{"formula": "N on O's site near the interface of amorphous Al2O3 on ZnO(11-20)", "case": "2.3 Å from interface 1 on the ZnO side", "xc": "HISS", "remark": "one site in one model; the same calculation in HSE06 missed its lab check", "defect transition level (+3/+2) above E_V of ZnO [eV]": 1.05, "defect transition level (+2/0) above E_V of ZnO [eV]": 1.85, "defect transition level (0/-1) above E_V of ZnO [eV]": 2.15}